Computed values

- CuAu-type InGaAs2, Au-for-Ga substitution, In and Ga in alternate (001) planes (the real alloy is mostly random), charge 0, atom: As with 1 Ga at 2.43 Å, 1 Au at 2.52 Å and 2 In at 2.64 Å, 2.5 Å from the defect: r2SCAN ΔSCF (remark: such values missed their lab check; one k-point can split like atoms by about 0.3 eV; less sure, as charge may have moved towards the hole) As 3d core-electron binding energy shift (ΔCEBE) relative to the pristine lattice -0.10 eV, final-state contribution to the As 3d core-level shift relative to the perfect crystal -0.28 eV
- 4H-silicon carbide (space group P63mc), complex of an As-for-Si substitution and a Si antisite on the C site, 4H polytype, charge -1, on the C site with 4 Si at 1.88 to 1.90 Å and the Si site with 4 C at 1.88 to 1.89 Å, atom: As with 3 C at 2.06 to 2.07 Å and 1 Si at 2.23 Å, part of the defect: r2SCAN ΔSCF (remark: such values missed their lab check) As 3d binding energy minus that of arsenic substituting for silicon in charge state +1 -2.85 eV, initial-state contribution to the As 3d core-level shift relative to substitutional As on the Si site in charge state +1 -2.51 eV, final-state relaxation contribution to the As 3d BE shift (reference: As on the Si sublattice at charge +1) -0.34 eV
- Al2O3 on GaAs(001) (As-term.), As atom (bonded to 1 As at 2.52 Å and 2 Ga at 2.52 to 2.55 Å; 1.5 Å from the defect's centre; 0.8 Å into the GaAs from the interface) at an As dangling bond (backed by two Ga) with added Cl (charge 0; 0.5 Å into the GaAs from the interface) in a stack: r2SCAN ΔSCF on HSE06 geometries (remark: atoms' shifts narrowly missed their lab check; one small model of the interface; the passivant doesn't stay bonded at the defect; the defect has rebonded away from its first site) ΔEB(As 3d) relative to the same atom in the defect-free system -0.04 eV
- zincblende gallium arsenide (space group F-43m), complex of a Cu-for-Ga substitution and interstitial H, charge -1, atom: As with 1 H at 1.54 Å and 3 Ga at 2.45 Å, 1.5 Å from the defect: HSE06 ΔSCF on r2SCAN geometries (remark: such values missed their lab check; one k-point can split like atoms by about 0.3 eV) As 3d core-electron binding energy shift (ΔCEBE) relative to the pristine lattice 0.13 eV